Relaxed structures from a DFT study of Si substituting for Co at the coincidence interface of Si-terminated CoSi2(111) with Ru(0001)

They can include metastable forms and reference structures, such as a clean host or a free molecule. Learned potentials proposed many of the starting structures, and made any amorphous part.

A slab (Co34Ru52Si71), relaxed in r2SCAN with the first 34 atoms held:
157
Lattice="9.3964 3.255 0 -7.5171 6.51 0 0 0 34.78" pbc="T T F"
Ru 3.912 2.855 12.574
Ru 2.38 4.944 12.574
Ru 4.955 5.226 12.574
Ru -1.651 2.217 12.725
Ru 1.214 2.445 12.683
Ru 6.659 3.095 12.683
Ru -4.788 6.826 12.725
Ru 0.772 7.237 12.725
Ru 3.374 7.486 12.683
Ru -3.25 4.467 12.837
Ru -0.377 4.727 12.837
Ru -2.039 7.086 12.837
Ru 9.387 3.257 13.3
Si -0.111 2.362 14.631
Si -5.432 5.419 14.631
Si -1.889 5.427 14.641
Si -0.124 8.499 14.631
Si 3.792 1.951 14.658
Si 1.656 5.5 14.658
Si 5.798 5.575 14.658
Co 3.749 4.342 14.96
Co 1.771 1.116 15.12
Co 7.531 4.242 15.12
Co 1.944 7.668 15.12
Co -3.706 4.341 15.526
Co -0.04 4.396 15.526
Co -1.921 7.544 15.526
Si 1.897 3.27 16.08
Si 5.603 3.274 16.08
Si 9.387 3.257 16.092
Si 3.747 6.482 16.08
Si -1.857 3.215 16.226
Si -3.821 6.505 16.226
Si 0.011 6.56 16.226
Si 3.898 2.743 4.896
Ru 1.273 0.887 6.502
Ru -3.053 2.936 6.515
Ru -0.292 3.163 6.518
Ru 2.315 3.481 6.452
Ru 5.315 3.76 6.455
Ru 7.944 3.942 6.501
Ru -4.625 5.181 6.52
Ru -1.886 5.441 6.52
Ru 0.829 5.66 6.517
Ru 3.589 5.966 6.502
Ru -3.45 7.536 6.472
Ru -0.692 7.921 6.514
Ru 2.007 8.184 6.5
Ru -1.596 2.261 8.541
Ru 1.125 2.471 8.518
Ru 3.91 2.739 8.496
Ru 6.676 2.99 8.519
Ru 9.384 3.25 8.529
Ru 2.282 5.014 8.518
Ru 5.047 5.293 8.516
Ru -4.79 6.756 8.54
Ru 0.715 7.273 8.537
Ru 3.448 7.553 8.517
Ru -3.18 4.537 8.566
Ru -0.47 4.747 8.565
Ru -2 7.003 8.562
Ru 2.439 3.392 10.535
Ru 5.22 3.673 10.534
Ru -3.041 2.963 10.634
Ru 0.821 5.666 10.636
Ru 3.585 5.961 10.552
Ru -3.451 7.669 10.626
Ru 1.265 0.893 10.673
Ru -0.298 3.168 10.68
Ru 7.976 3.917 10.66
Ru -4.642 5.178 10.681
Ru -1.89 5.429 10.725
Ru -0.73 7.94 10.689
Ru 2 8.222 10.671
Si 3.753 4.342 17.511
Si 1.852 1.098 17.562
Si 7.513 4.318 17.562
Si 1.894 7.609 17.562
Si -3.762 4.337 17.753
Si -0.003 4.345 17.753
Si -1.888 7.597 17.753
Co 1.921 3.243 18.366
Co 5.619 3.303 18.367
Co 9.391 3.255 18.354
Co 3.719 6.476 18.368
Co -1.88 3.208 18.472
Co -3.807 6.531 18.471
Co 0.035 6.538 18.472
Si 0.033 2.155 19.177
Si 3.771 2.192 19.206
Si -5.673 5.4 19.178
Si -1.883 5.425 19.208
Si 1.886 5.397 19.206
Si 5.606 5.429 19.206
Si -0.011 8.72 19.178
Si 1.885 3.253 20.705
Si 5.636 3.26 20.705
Si 3.755 6.505 20.706
Si 1.879 9.764 20.685
Si -1.878 3.252 20.759
Si -3.761 6.509 20.758
Si 0.001 6.512 20.759
Co 0.009 2.159 21.471
Co 3.76 2.174 21.501
Co -5.65 5.418 21.471
Co -1.879 5.424 21.493
Co 1.883 5.419 21.501
Co 5.633 5.422 21.502
Co 0.002 8.691 21.471
Si -3.766 4.338 22.247
Si 0.003 4.33 22.247
Si 3.758 4.337 22.25
Si -1.877 7.598 22.249
Si 1.88 1.078 22.253
Si 7.519 4.34 22.254
Si 1.875 7.592 22.253
Si 0.015 2.17 23.766
Si 3.751 2.157 23.803
Si -5.636 5.41 23.766
Si -1.876 5.421 23.789
Si 1.88 5.434 23.803
Si 5.655 5.414 23.805
Si -0.006 8.684 23.765
Co -3.761 4.338 24.549
Co 0.003 4.328 24.549
Co 3.762 4.334 24.546
Co -1.869 7.594 24.55
Co 1.869 1.056 24.567
Co 7.55 4.333 24.57
Co 1.87 7.613 24.568
Si 1.892 3.245 25.318
Si -1.883 3.259 25.325
Si 5.641 3.259 25.319
Si -3.741 6.505 25.324
Si 0 6.491 25.326
Si 3.755 6.497 25.318
Si 1.885 9.757 25.333
Si 1.855 1.043 26.85
Si -3.744 4.326 26.841
Si 0.006 4.345 26.841
Si 3.764 4.332 26.849
Si -1.886 7.583 26.841
Si 7.567 4.328 26.852
Si 1.867 7.636 26.854
Co -1.877 3.22 27.62
Co 1.901 3.181 27.61
Co 5.694 3.295 27.612
Co -3.779 6.52 27.619
Co 0.031 6.514 27.62
Co 3.699 6.52 27.61
Si 3.836 2.193 28.249
Si 1.874 5.342 28.247
Si 0.008 2.288 28.271
Si -5.529 5.352 28.267
Si -1.875 5.419 28.261
Si 5.582 5.466 28.25
Si -0.105 8.611 28.273
